According to r2SCAN+rVV10, AgWS2I in P2/c has a cell volume per atom of 23.9 Å^3/atom.

According to r2SCAN+rVV10, Ba2Ir9Al9 in P4/nmm has a cell volume per atom of 16.8 Å^3/atom.